{"formula": "gaseous Al(Me-amd)", "case": "name: (N,N'-dimethylacetamidinato)aluminium", "xc": "PBE0-D3(BJ)//ωB97X-D3(BJ)", "remark": "not checked against measurements; the ion is at best metastable; a dipole-bound anion wouldn't show in this basis", "adiabatic electron affinity (AEA) [eV]": -0.23}
{"formula": "reaction 2 Ni(CH2CHCH2)Cp(g) + SiCl4(g) + 4 H2(g) → Ni2Si(s) + 2 CpH(g) + 2 CH3CHCH2(g) + 4 HCl(g)", "xc": "optB88-vdW//rev-vdW-DF2", "remark": "this method missed its lab check, putting depositions too far uphill", "reaction energy (electronic) [eV]": -0.38, "Gibbs free energy of reaction at 200 °C and 1 bar partial pressure of each gas [eV]": -1.27, "Gibbs free energy of reaction at 300 °C and 1 bar partial pressure of each gas [eV]": -1.52, "Gibbs free energy of reaction at 400 °C and 1 bar partial pressure of each gas [eV]": -1.76}
{"formula": "the aqueous conversion of [Ni(C2H3O2)2(H2O)3] (distorted octahedral, triplet, ligand bound by 3 carboxyl O) to [Ni(C2H3O2)2(H2O)2] (octahedral, triplet, ligand bound by 4 carboxyl O)", "case": "balanced by liquid water; ligand, in any protonation state: acetate", "xc": "LC-ωPBE-D3(BJ)/SMD//B3LYP-D4 with no outer waters", "remark": "not checked against measurements", "standard ΔG at 25 °C [kJ mol⁻¹]": -0.2}
{"formula": "amorphous mixed oxide of indium, gallium and zinc in the atomic proportions 2:1:3", "case": "O atom (of those within 4 Å) whose 1s level changes most at an O vacancy holding one H (charge -1; with two electrons trapped on metals)", "xc": "HSE06 ΔSCF on r2SCAN geometries", "remark": "not checked against measurements; a learned potential made the glass; some sites may ionize in a larger cell; some sites include a lasting rearrangement of the glass; most sites are probably less stable than at charge +1", "1σ of the O 1s CLS (N = 6 sites) [eV]": 0.49}